DFT (PBEsol) run on VTiTaC3 (space group P3m1), neutral C vacancy (next to 3 Ta and 3 Ti), 24-atom cell, from the pure elements finished: defect formation energy = 0.91 eV
WC run on orthorhombic Al₆CuCo (space group Pmmm, orthorhombic), neutral Cu-on-Co antisite defect (CuCo), 32-atom cell, chemical potentials of the pure elements (remark: doubtful: it includes the strain energy of another functional's geometry) finished: defect formation energy = 0.72 eV
HSE06 hybrid DFT run on orthorhombic TaCa₃N₃ (space group Cmcm, orthorhombic), neutral Ca vacancy (VCa) (4-fold site), 28-atom cell, chemical potentials of the pure elements (remark: doubtful: it includes the strain energy of another functional's geometry) finished: defect formation energy = 4.32 eV
rSCAN run on RbScF2Cl2 (space group P4/mmm), neutral Rb vacancy, 24-atom cell, from the pure elements (remark: doubtful: it includes the strain energy of another functional's geometry) finished: defect formation energy = 5.86 eV